Computed values

compound; symmetry; method; bulk elastic modulus [GPa]; observed
ZrNb5C5; C2/m, monoclinic; DFT-r2SCAN; 259; -
ordered Cs0.5Na0.5FeSiO4; P21, monoclinic; r2SCAN+U+rVV10; 34; -
NiPtS2Br2; R-3m, rhombohedral; r2SCAN+rVV10; 39; -
Ti3N; R-3c, rhombohedral; DFT-r2SCAN; 167; -
Si2BAsO8; P-4; DFT-r2SCAN; 39; -
ZnGa2GeN4; Pmc21, orthorhombic; DFT-r2SCAN; 192; -
In2WN4; I-42d, tetragonal; r2SCAN+rVV10; 141; -
GaAlF6; C2/m; DFT-r2SCAN; 49; -
TiZn4; R-3m; DFT-r2SCAN; 100; -
Hf3Ge; P42/n, tetragonal; DFT-r2SCAN; 130; -
ordered Mg0.75Zn0.25O2; R-3, rhombohedral; DFT-r2SCAN; 147; -
PbMg2O4; Imma, orthorhombic; DFT-r2SCAN; 131; -
ordered Mg0.2Zn0.8Se; P3m1, trigonal; DFT-r2SCAN; 61; -
TaO(AsO4); P212121; DFT-r2SCAN; 57; -
La8Cu7O19; P-1, triclinic; r2SCAN+U; 148; -
Tb7HfS12; Pnnm, orthorhombic; r2SCAN+rVV10; 88; -
AgScSe2; R-3m; DFT-r2SCAN; 68; -
NiAs-type BeTe; -; DFT-r2SCAN; 69; BeTe (F-43m): bulk modulus = 66.8 GPa
Be6Si5O12; I-43m, cubic; DFT-r2SCAN; 174; -
LiLa3Y3Al3Se14; P1, triclinic; r2SCAN+rVV10; 55; -
Cu5ZnGe6O18; P2/m, monoclinic; DFT-r2SCAN; 47; -
Cs2MgTiTe4; C2/c; r2SCAN+rVV10; 18; -
Ni3Ga4Ge4; P-43m; DFT-r2SCAN; 106; -
DyScZn2Ga2; P3m1, trigonal; DFT-PBEsol; 89; -